DFT results

With DFT-PBEsol, we obtain for tetragonal Mn-Pt-Cu compound MnPtCu2 (100) in I4/mmm, #139 (5.5-Å-thick slab) a magnetic moment of 1.11 μB per atom. Calculations on the (10-10) surface of Rb2MnHgCl6 in R-3 (8.4 Å film) with r2SCAN+rVV10 (remark: not the ground state) yield a magnetic moment of 0.50 μB per atom.